First-principles data

Crystal  Case  Functional  Shortest bond from adsorbate H to surface Rh [Å]
atomic H adsorbed on Si-terminated MnP-type RhSi(011) (axes b < a < c) precovered with 12.6 H per nm²  lateral cell area: 1.58 nm²  rev-vdW-DF2  1.59